Simulation summary

At the r²SCAN+rVV10 level, wurtzite Al0.67Sc0.33N with 25% Ga on the cation sublattice (no applied stress, one SQS realization with cell contents Al20Sc16Ga12N48, uniformly poled (one domain)) shows a clamped-ion piezoelectric coefficient e33 of -0.66 C m⁻², an internal-strain part of the piezoelectric stress constant e33 of 2.87 C m⁻² and a C33 (clamped-ion) of 364 GPa.
According to r²SCAN+rVV10, the reaction PH3 → PH2* + H* (with the H going to the surface's N or O, opening one of the surface's Si-N bonds) on amorphous Si2N2O with 1.7 NH2, 3.4 OH and 3.4 NH per nm² (1.18 nm² cell) (remark: one patch of a glass that a learned potential made; the slab has a lower form) has a H–N separation at the saddle point for the bond that forms of 1.03 Å, a P–Si separation at the saddle point for the bond that forms of 3.18 Å, a P–H separation at the saddle point for the bond that breaks of 2.56 Å, a N–Si separation at the saddle point for the bond that breaks of 1.91 Å, a lower bound on the magnitude of the imaginary vibrational frequency at the transition state of 137 cm⁻¹ and a ΔZPE‡ relative to the separated reactants of 0.11 eV.